[WC] (010) Ba3Cu2O5 surface (space group No. 71), 4.0 Å slab: E_vac − E_VBM = 2.89 eV
[r2SCAN] CaMg5Se6 (space group C2/m), (010) surface, 17.6 Å film: E_vac − E_VBM = 5.24 eV
[PBEsol] (110) ordered FrBr0.4I0.6 surface (space group No. 12), 15.2 Å slab: E_vac − E_VBM = 5.13 eV
[PBEsol] (010) KSnH surface (space group No. 11), 13.7 Å slab: E_vac − E_VBM = 2.88 eV
[LDA] (100) K3H2F surface (space group No. 71), 5.8 Å slab: E_vac − E_VBM = 3.21 eV
[BLYP+D3] (010) InAl4As3Sb2 surface (space group No. 8), 8.4 Å slab: E_vac − E_VBM = 4.76 eV
[PBEsol] (11-20) InGa3PAs3 surface (space group No. 160), 8.1 Å slab: E_vac − E_VBM = 5.04 eV
[r2SCAN] (010) CsThS2F surface (space group No. 11), 8.4 Å slab: E_vac − E_VBM = 4.66 eV
[HSE06] (100) RbNa2SbO4 surface (space group No. 121), 8.9 Å slab: E_vac − E_VBM = 7.30 eV
[r²SCAN+D3(BJ)-ATM] In2TeMoO8 (space group Cmmm), (010) surface, 10.4 Å film: E_vac − E_VBM = 5.44 eV
[LDA] ScCuSe2, (110)-oriented film, ≈11-Å-thick layer with the outermost Se substituted by S, indices in the ordered crystal's lattice basis: E_vac − E_VBM = 5.30 eV
[PBEsol] (100) ordered In0.5Al0.5Se surface (space group No. 2), 14.8 Å slab: E_vac − E_VBM = 4.90 eV